{"formula": "Fm-3m NaH(100) on Pna21 MgGeN2(010), fit 2", "xc": "r2SCAN+rVV10", "work of separation [J/m²]": 0.845, "minimum interfacial distance [Å]": 1.60, "interfacial dipole energy [eV]": -1.83}
{"formula": "rhombohedral MgAl₂Se₄(0001)/tetragonal SnO₂(100) interface", "xc": "r2SCAN+rVV10", "work of separation [J/m²]": 0.303, "minimum interfacial distance [Å]": 3.12, "interfacial dipole energy [eV]": -1.21}
{"formula": "orthorhombic YF₃(010)/orthorhombic Sb₂S₃(100) interface", "xc": "r2SCAN+rVV10", "work of separation [J/m²]": 0.289, "minimum interfacial distance [Å]": 2.66, "interfacial dipole energy [eV]": 0.487}
{"formula": "orthorhombic AlGaN₂(010) [wurtzite (10-10)]/calcium ferrite-type SrIn₂O₄(101) interface, fit 2", "xc": "r2SCAN+rVV10", "work of separation [J/m²]": 1.55, "minimum interfacial distance [Å]": 1.90, "interfacial dipole energy [eV]": 1.02}
{"formula": "rhombohedral KLaO₂(101̄4)/cubic ZnS(110) interface, fit 2", "xc": "r2SCAN+rVV10", "work of separation [J/m²]": 0.657, "minimum interfacial distance [Å]": 1.94, "interfacial dipole energy [eV]": -2.80}
{"formula": "fcc Cu(110)/cubic HfO₂(110) interface", "xc": "r2SCAN+rVV10", "remark": "this method failed a lab check: work of separation", "work of separation [J/m²]": 1.90}
{"formula": "Y(0001)/Ta₂C(011̄2) (anti-CdI2 structure) stack", "xc": "r2SCAN+rVV10", "work of separation [J/m²]": 3.25, "adhesion work (no more than twice the surface energy of the metal) [J/m²]": 2.42, "Young contact angle θ_Y [°]": 0, "interface distance d_int [Å]": 2.00}
{"formula": "Cmc21 WP2(021) on I-42d ZnSiAs2(100)", "xc": "r2SCAN+rVV10", "remark": "this method failed a lab check: work of separation", "work of separation [J/m²]": 1.30}
{"formula": "Sn(100)/MoC(101̄1) (tungsten carbide structure) stack", "xc": "r2SCAN+rVV10", "work of separation [J/m²]": 2.44, "adhesion work (no more than twice the surface energy of the metal) [J/m²]": 1.19, "Young contact angle θ_Y [°]": 0, "interface distance d_int [Å]": 2.21}
{"formula": "P-3m1 MgO2H2(0001) on Cmc21 Mg2PN3(100)", "xc": "r2SCAN+rVV10", "work of separation [J/m²]": 1.17, "minimum interfacial distance [Å]": 1.02, "interfacial dipole energy [eV]": -1.88}
{"formula": "orthorhombic Pd₃S(001)/trigonal La₂O₂S(0001) interface", "xc": "r2SCAN+rVV10", "remark": "this method failed a lab check: work of separation", "work of separation [J/m²]": 1.30}
{"formula": "Fd-3m LaNi2(110) on R32 Ga7Te10(01-12)", "xc": "r2SCAN+rVV10", "remark": "this method failed a lab check: work of separation", "work of separation [J/m²]": 2.04}
{"formula": "F-43m ZnS(110) on P-4m2 Si3Ge(112) [diamond structure (110)]", "xc": "r2SCAN+rVV10", "work of separation [J/m²]": 1.97, "minimum interfacial distance [Å]": 2.25, "interfacial dipole energy [eV]": -0.349}
{"formula": "anti-ThCr2Si2-type Gd₂BiO₂(101)/hexagonal BN(0001) interface", "xc": "r2SCAN+rVV10", "remark": "this method failed a lab check: work of separation", "work of separation [J/m²]": 0.344}
{"formula": "cubic Laves phase ZrW₂(110)/cubic TiN(100) interface", "xc": "r2SCAN+rVV10", "work of separation [J/m²]": 3.00, "minimum interfacial distance [Å]": 2.09, "ΔΦ (film relative to the substrate) [eV]": 1.30}
{"formula": "trigonal Nd₂O₂S(011̄1)/tetragonal SnO₂(100) interface", "xc": "r2SCAN+rVV10", "work of separation [J/m²]": 0.957, "minimum interfacial distance [Å]": 2.03, "interfacial dipole energy [eV]": -1.18}